First-principles data

[TASK] hexagonal InZn4Pt2Si [P-6m2, #187]: density of states within about 0.2 eV of the Fermi energy = 0.147 states/eV per atom
[hybrid DFT (HSE06)] tetragonal Mo2C [I4/mcm, #140]: density of states within about 0.2 eV of the Fermi energy = 0.458 states/eV per atom
[DFT (PBEsol)] tetragonal Ni4CoRu3 [P4/mmm, #123]: density of states within about 0.2 eV of the Fermi energy = 1.494 states/eV per atom, spin polarisation of the electronic states near the Fermi level = -24.33 %, maximum local spin moment = 1.734 μ_B, atomic orbital magnetic moment (most magnetic element) = 0.101 μ_B
[DFT (r2SCAN)] monoclinic Pt6Ba2Si [C2/m, #12], fixed Ca2Pt6Si cell: density of states within about 0.2 eV of the Fermi energy = 0.267 states/eV per atom
[vdW-DF-cx] monoclinic Pd2PtCoSi4 [Pm, #6]: density of states within about 0.2 eV of the Fermi energy = 0.276 states/eV per atom
[DFT (PBEsol)] Ag5Al4 [P-1], +1.5% uniaxial strain along [001], other dimensions held: density of states within about 0.2 eV of the Fermi energy = 0.220 states/eV per atom, energy relative to the unstrained structure = 1.993 meV/atom, stress along the uniaxial loading direction (positive for tension) = 2.681 GPa
[DFT (PBEsol)] orthorhombic Pd2FeSe2 [Ibam, #72], -0.8% uniaxial strain parallel to [010]: density of states within about 0.2 eV of the Fermi energy = 0.517 states/eV per atom, maximum local spin moment = 0.000 μ_B, energy relative to the unstrained structure = 0.370 meV/atom, stress along the uniaxial loading direction (positive for tension) = -1.291 GPa
[DFT (r2SCAN)] tetragonal Mo2Co4NbTa [P-4m2, #115], +1.5% biaxial strain parallel to (001): density of states within about 0.2 eV of the Fermi energy = 1.296 states/eV per atom, energy relative to the unstrained structure = 3.243 meV/atom, average in-plane normal stress (+ tensile, − compressive) = 3.119 GPa
[DFT (PBEsol)] orthorhombic PdRh3 [Imm2, #44], fixed Co3Pd cell: density of states within about 0.2 eV of the Fermi energy = 1.433 states/eV per atom, mean magnitude of the group velocity on the Fermi surface = 3.268 10⁵ m/s
[DFT (LDA)] tetragonal Pt5TiP [P4/mmm, #123], +3% (001) biaxial strain, out-of-plane dimension fixed: density of states within about 0.2 eV of the Fermi energy = 0.681 states/eV per atom
[HISS] Ti2Nb2MoNi [P4mm], +3% biaxial strain in the (110) plane, other dimensions held: density of states within about 0.2 eV of the Fermi energy = 0.749 states/eV per atom
[vdW-DF-C09] rhombohedral Al2AgBa [R-3m, #166], fixed BaAgZn2 cell: density of states within about 0.2 eV of the Fermi energy = 0.847 states/eV per atom, mean magnitude of the group velocity on the Fermi surface = 3.556 10⁵ m/s
[revTPSS] tetragonal MoZr4N4 [I4/m, #87], +1.5% (001) biaxial strain, out-of-plane dimension fixed: density of states within about 0.2 eV of the Fermi energy = 0.277 states/eV per atom
[DFT (PBEsol)] orthorhombic ZnV5C2 [Immm, #71]: density of states within about 0.2 eV of the Fermi energy = 0.556 states/eV per atom, Voigt–Reuss–Hill shear modulus = 100.2 GPa, VRH-averaged elastic modulus E = 261.9 GPa, ν (Hill average) = 0.307, polycrystalline longitudinal elastic wave velocity vl = 7.470 km s⁻¹, transverse sound velocity vt of the polycrystalline aggregate = 3.941 km s⁻¹
[LAK] tetragonal Cu3RuMg4 [P4/mmm, #123]: density of states within about 0.2 eV of the Fermi energy = 0.314 states/eV per atom
[DFT (PBEsol)] cubic GaWBr6 [F-43m, #216], fixed WGaCl6 cell: density of states within about 0.2 eV of the Fermi energy = 0.583 states/eV per atom
[DFT (r2SCAN)] orthorhombic Ni4LaSi [Cmmm, #65]: density of states within about 0.2 eV of the Fermi energy = 0.586 states/eV per atom
[DFT (PBEsol)] trigonal Al4AgNi [P3m1, #156] (remark: doubtful): density of states within about 0.2 eV of the Fermi energy = 0.328 states/eV per atom
[DFT (PBEsol)] tetragonal AuAgPt6 [P4/mmm, #123], -3% biaxial strain parallel to (001): density of states within about 0.2 eV of the Fermi energy = 0.970 states/eV per atom, average in-plane normal stress (+ tensile, − compressive) = -8.523 GPa
[DFT (r2SCAN)] Ru3CoNiAl5 [P4mm], at 4 GPa: density of states within about 0.2 eV of the Fermi energy = 0.500 states/eV per atom
[vdW-DF-C09] tetragonal Rh4MoTi5 [P4/mmm, #123]: density of states within about 0.2 eV of the Fermi energy = 0.890 states/eV per atom
[DFT (LDA)] tetragonal Ni4Y2MgSi3 [P-4m2, #115], +1.5% (110) biaxial strain, out-of-plane dimension fixed: density of states within about 0.2 eV of the Fermi energy = 0.679 states/eV per atom
[hybrid DFT (HSE06)] tetragonal Ag7Ni [I4/mmm, #139]: density of states within about 0.2 eV of the Fermi energy = 0.248 states/eV per atom
[DFT (PBEsol)] hexagonal Al2PtIrMg4 [P-6m2, #187], 6 GPa: density of states within about 0.2 eV of the Fermi energy = 0.440 states/eV per atom
[PBEsol+SOC] TiCrIrZn [F-43m]: density of states within about 0.2 eV of the Fermi energy = 0.273 states/eV per atom, maximum local spin moment = 2.799 μ_B, maximum absolute site-resolved orbital moment m_orb = 0.044 μ_B
[DFT (LDA)] UNi2In [Fm-3m], +2.4% biaxial strain in the (001) plane: density of states within about 0.2 eV of the Fermi energy = 1.506 states/eV per atom, mean magnitude of the group velocity on the Fermi surface = 1.794 10⁵ m/s, energy relative to the unstrained structure = 14.90 meV/atom, average in-plane normal stress (+ tensile, − compressive) = 6.196 GPa
[DFT (r2SCAN)] monoclinic NiAuS2 [P2/c, #13]: density of states within about 0.2 eV of the Fermi energy = 0.581 states/eV per atom, Voigt–Reuss–Hill shear modulus = 33.92 GPa, VRH-averaged elastic modulus E = 91.71 GPa, ν (Hill average) = 0.352, polycrystalline longitudinal elastic wave velocity vl = 4.356 km s⁻¹, transverse sound velocity vt of the polycrystalline aggregate = 2.083 km s⁻¹
[DFT (r2SCAN)] rhombohedral AlIn3P4 [R-3m, #166], -1.5% uniaxial strain parallel to [0001]: density of states within about 0.2 eV of the Fermi energy = 0.440 states/eV per atom, energy relative to the unstrained structure = 1.543 meV/atom, stress along the uniaxial loading direction (positive for tension) = -1.393 GPa
[DFT (r2SCAN)] tetragonal GaNi5P [P4/mmm, #123], +1.6% biaxial strain parallel to (100): density of states within about 0.2 eV of the Fermi energy = 0.178 states/eV per atom, energy relative to the unstrained structure = 5.309 meV/atom, average in-plane normal stress (+ tensile, − compressive) = 4.545 GPa
[DFT (LDA)] rhombohedral AgCo2Ge4 [R-3m, #166]: density of states within about 0.2 eV of the Fermi energy = 0.440 states/eV per atom
[DFT (PBEsol)] tetragonal Cu2PtMn [P4/mmm, #123], 2.5 GPa: density of states within about 0.2 eV of the Fermi energy = 0.356 states/eV per atom, mean magnitude of the group velocity on the Fermi surface = 5.374 10⁵ m/s, spin polarisation of the electronic states near the Fermi level = -26.83 %, maximum local spin moment = 3.823 μ_B
[DFT (PBEsol)] MnCr3Co [I4mm]: density of states within about 0.2 eV of the Fermi energy = 1.126 states/eV per atom, spin polarisation of the electronic states near the Fermi level = -6.22 %, maximum local spin moment = 1.368 μ_B